DFT results

Task: estimate the HISS result for Ti₂TaNbCu₈ intermetallic in C2/m.
Answer: average DOS within approximately ±0.4 eV of the Fermi level 0.309 states/eV per atom

Q: What does HSE give for HfZrMo₄ intermetallic in F-43m?
A: The average DOS within approximately ±0.4 eV of the Fermi level is 0.433 states/eV per atom and the highest phonon frequency at q = 0 for the cell used in the calculation is 331.1 1/cm.

Task: estimate the optB88-vdW result for Ta3Ir6Cu2Au in Immm.
Answer: average DOS within approximately ±0.4 eV of the Fermi level 0.567 states/eV per atom

Task: estimate the r²SCAN result for Au3Ga3SSe5 in Cm.
Answer: average DOS within approximately ±0.4 eV of the Fermi level 0.276 states/eV per atom

Task: estimate the GGA-PBEsol result for VWPt₂ intermetallic in C2/m.
Answer: average DOS within approximately ±0.4 eV of the Fermi level 0.770 states/eV per atom

Task: estimate the HSE03 result for Ba₂Zr₂AsP in Imma.
Answer: average DOS within approximately ±0.4 eV of the Fermi level 0.664 states/eV per atom

Task: estimate the GGA-PBEsol result for WRhO4 in Cmmm (on the lattice of WCrO4).
Answer: average DOS within approximately ±0.4 eV of the Fermi level 0.252 states/eV per atom and highest phonon frequency at q = 0 for the cell used in the calculation 827.6 1/cm

Q: What does HSE give for lutetium scandium bismuth telluride (Lu₅ScBi₃Te₃) in Cm?
A: The average DOS within approximately ±0.4 eV of the Fermi level is 0.388 states/eV per atom and the mixing energy relative to Sc₂BiTe and Lu₂BiTe in the R-3m structure is 1.399 meV atom⁻¹.

Q: What does vdW-DF-C09 give for niobium cobalt silicide (NbCo₂Si₂) in I4/mmm?
A: The average DOS within approximately ±0.4 eV of the Fermi level is 0.605 states/eV per atom.

Q: What does HSE give for La₃Y₃Zn₃AlSn₂ in Imm2 (on the lattice of La3Y3Zn3AlGa2)?
A: The average DOS within approximately ±0.4 eV of the Fermi level is 0.444 states/eV per atom.

Task: estimate the GGA-PBEsol result for TiNi4Ga in C2/m (remark: doubtful: the average over energy may be far from the value at the Fermi level itself, and can even change the other way).
Answer: average DOS within approximately ±0.4 eV of the Fermi level 0.696 states/eV per atom

Task: estimate the HSE result for strontium iridium germanide (SrIrGe₃) in Fmm2.
Answer: average DOS within approximately ±0.4 eV of the Fermi level 0.307 states/eV per atom

Task: estimate the HSE result for Hf₆ZrTiRh₄ intermetallic in I4mm.
Answer: average DOS within approximately ±0.4 eV of the Fermi level 0.534 states/eV per atom

Q: What does HSE give for ε-hafnium dihydride?
A: The average DOS within approximately ±0.4 eV of the Fermi level is 0.150 states/eV per atom.

Q: What does WC give for RuPt3 in Pm-3m?
A: The average DOS within approximately ±0.4 eV of the Fermi level is 1.414 states/eV per atom.

Q: What does HISS+SOC give for LuRu₂GeSi in Fmm2?
A: The average DOS within approximately ±0.4 eV of the Fermi level is 0.309 states/eV per atom.